Computed values

DFT-r2SCAN run on YLuTa2O8 [C2], +2% uniaxial strain along [010] (remark: doubtful) finished: electron effective mass = 1.45 m_e
DFT-PBE run on GaAlO3 [Pm-3m], on the lattice of InAlO3 finished: density of states within about 0.2 eV of the Fermi level = 0.470 states/eV per atom